Computed values

Crystal  Symmetry  Case  Functional  Result
LaRhP  I4$_{1}$md  -0.8% strain applied along the [110] axis  MACE-MPA-0 (machine-learned potential)  lowest optical phonon frequency at Γ (imaginary shown as negative) 65.31 1/cm
Sr2Hg2PAs  P-6m2  -  vdW-DF-C09  lowest optical phonon frequency at Γ (imaginary shown as negative) 38.27 1/cm
Sr$_{2}$Ag$_{2}$AsPO$_{8}$  Amm2  -1% strain applied along the [010] axis  PBEsol  lowest optical phonon frequency at Γ (imaginary shown as negative) 35.57 1/cm; orientationally averaged electronic relative permittivity ε$_{r}$,∞ 3.684; direction-averaged n(0) 1.919
YPd$_{2}$ZnGa$_{2}$  P-3m1  -  PBEsol  lowest optical phonon frequency at Γ (imaginary shown as negative) 84.70 1/cm; ρ$_{ab}$ (phonon-limited, 300 K) 25.45 μΩ·cm; e-ph resistivity at 300 K (I ∥ c) 43.18 μΩ·cm; e-ph coupling constant 0.695; average distance an electron travels between collisions at 300 K 4.556 nm
Be$_{2}$ZnCdTe$_{4}$  Pm  -  PBEsol  lowest optical phonon frequency at Γ (imaginary shown as negative) 40.33 1/cm; orientationally averaged electronic relative permittivity ε$_{r}$,∞ 8.309; direction-averaged n(0) 2.883
Cd3Zn4Se7  R3m  -2% biaxial strain in the (0001) plane  PBEsol  lowest optical phonon frequency at Γ (imaginary shown as negative) 20.56 1/cm
Ga$_{4}$NAs$_{3}$  Pmm2  -  GFN1-xTB (tight binding)  lowest optical phonon frequency at Γ (imaginary shown as negative) 57.11 1/cm
CrB-type VB  -  -2.4% [010] uniaxial strain, lateral dimensions fixed  HISS  lowest optical phonon frequency at Γ (imaginary shown as negative) 248.3 1/cm
Cu$_{2}$CdGeTe$_{4}$  I-42m  +0.8% strain applied along the [001] axis  PET-OMat-S+D3(BJ) (machine-learned potential)  lowest optical phonon frequency at Γ (imaginary shown as negative) 31.54 1/cm
SnGeO$_{2}$  P4/nmm  -  LDA  lowest optical phonon frequency at Γ (imaginary shown as negative) 49.64 1/cm
SnSe$_{2}$  R-3m  at 6 gigapascals  vdW-DF-cx  lowest optical phonon frequency at Γ (imaginary shown as negative) 123.0 1/cm
NbPt$_{3}$  P6$_{3}$/mmc  -  PBEsol  lowest optical phonon frequency at Γ (imaginary shown as negative) 84.85 1/cm; ρ$_{ab}$ (phonon-limited, 300 K) 39.87 μΩ·cm; e-ph resistivity at 300 K (I ∥ c) 52.19 μΩ·cm; e-ph coupling constant 0.409; average distance an electron travels between collisions at 300 K 6.684 nm